crystal & space group & system & theory & remark & result \\
\hline
tetragonal AlMg$_{2}$CuTe$_{4}$ & I-42m & - & MACE-MPA-0 (machine-learned potential) & - & incompressibility 43 GPa \\
trigonal PbMg$_{2}$S$_{3}$ & P-3m1 & - & DFT-PBEsol & without LO-TO splitting & ω$_{max}$(Γ) 339 1/cm \\
rhombohedral GaLiNiBa & R3m & - & DFT-r2SCAN & - & near-Fermi-level density of states (DOS, window half-width ≈ 0.2 eV) 0.772 states/eV per atom; average Fermi velocity 3.044 10⁵ m/s \\
YSi2 & P6/mmm & +2.4% uniaxial strain along [1-100] & DFT-PBEsol & doubtful & strain energy per atom -4.074 meV/atom \\
KHg2InSe4 & I222 & +3% shear strain between [100] and [010] & DFT-PBEsol & - & static dielectric constant κ 11.0 \\
monoclinic FeVY$_{2}$O$_{2}$Se$_{4}$ & C2/m & - & AM05 & - & total magnetic moment per atom 0.26 μB per atom \\
tetragonal XeF$_{2}$ & I4/mmm & - & HSE06+D3 & without LO-TO splitting & ω$_{max}$(Γ) 521 1/cm \\
monoclinic Cd$_{2}$SrCs$_{2}$S$_{4}$ & C2/m & - & DFT-PBEsol & - & incompressibility 27 GPa \\
FeGe2 & I4/mcm & -1.6% uniaxial strain along [001] & DFT-r2SCAN & - & total magnetic moment per atom 0.55 μB per atom \\
tetragonal Pd$_{3}$ScMg$_{2}$ & P4/mmm & +3% strain along [110], no Poisson relaxation & DFT-HSE06 & - & lowest zone-center optical phonon frequency (negative if imaginary) 78.17 1/cm \\
orthorhombic ordered Ba$_{0.75}$Sr$_{0.25}$O & Cmmm & - & MS0 & - & E$_{form}$ -2.75 eV/atom \\
tetragonal Ni$_{4}$Nb & I4/m & - & DFT-PBEsol & - & single-crystal elastic constant C33 302.1 GPa; single-crystal elastic constant C44 118.6 GPa; ν (Hill average) 0.342; longitudinal sound speed in the polycrystalline material 6.028 km/s; transverse elastic wave velocity in the polycrystal 2.955 km/s; θ$_{D}$ from elastic constants 436.2 K \\
trigonal Zn$_{2}$HgTe$_{3}$ & P3m1 & applied [1-100]–[11-20] shear of +1.2% & DFT-r2SCAN & - & strain energy per atom 0.305 meV/atom; shear stress 0.265 GPa \\
IrO2 & P42/mnm & -3% uniaxial strain along [001] & DFT-r2SCAN & - & mean transverse normal strain 1.116 % \\
monoclinic ordered Zn$_{0.5}$Cd$_{0.5}$S$_{0.25}$Te$_{0.75}$ & C2 & - & MACE-MPA-0 (machine-learned potential) & - & E$_{form}$ -0.53 eV/atom \\
Ti5Cu & Cmmm & - & DFT-r2SCAN & without LO-TO splitting & ω$_{max}$(Γ) 268 1/cm \\